DFT results

NH$_{4}$ZrSnF$_{7}$ in Pmna, orthorhombic was studied in r2SCAN meta-GGA, where its V$_{zz}$ at the N nucleus equals 0.42 ×10²¹ V/m², its η$_{Q}$(N) equals 0.78, its size of the N NMR quadrupolar coupling C$_{Q}$ equals 0.207 MHz, its highest N NQR frequency equals 0.195 MHz, its V$_{zz}$ at the Zr nucleus equals -3.79 ×10²¹ V/m² and its η$_{Q}$(Zr) equals 0.66.
MgIr$_{2}$Si$_{2}$ in P4/nmm, tetragonal was studied in r2SCAN meta-GGA, where its L* equals 79, its CIELAB a* equals 3, its b* value equals 0.00 and its chroma C* equals 3.
Sc$_{4}$NiPt$_{5}$ in C2/m, monoclinic was studied in r2SCAN meta-GGA, where its ρλ along the worst axis equals 20.7 ×10⁻¹⁶ Ω m².
Within r2SCAN meta-GGA, Mg5NiPt4 in P4/mmm is found to have a spectral width of the indefinite-permittivity range of 0.00 eV and an average interband dielectric loss factor ε″ over the 800–2500 nm band of 26.
Ca2MgSi2 in C2/m was studied in r2SCAN meta-GGA, where its g(E$_{F}$) equals 0.21 per eV per atom.
Yb2Cu3(TeO3)4Cl4 in P-1 was studied in r2SCAN+rVV10, where its mass density equals 5.91 g cm⁻³.
Within r2SCAN+rVV10, ThTe2At2 in C2/m is found to have an occupied Te 5p band centre relative to the VBM of -1.97 eV, a 6p orbital population per At atom (occupied states) of 5.1 and an occupied At 6p band centre relative to the VBM of -2.01 eV.
Within r2SCAN meta-GGA, sodium indate in R$\bar{3}$m, rhombohedral is found to have a modulus of elasticity in shear of 63.6 GPa, an elastic modulus of 159 GPa, a Poisson ratio of 0.25, a mass density of 5.70 g cm⁻³, a bulk modulus −V(∂P/∂V) of 102 GPa and a Ranganathan–Ostoja-Starzewski anisotropy index of 0.43.